First-principles data

With r2SCAN+rVV10, we obtain for Mo(C6H6)2 adsorbed on amorphous HfO2 surface bearing 6.7 OH groups per nm² (1.19 nm² of surface per supercell) (remark: one patch of a glass that a learned potential made) a closest H···Hf contact, H of the molecule to Hf of the surface of 2.94 angstrom and a q_Bader of the adsorbed molecule of 0.03 e.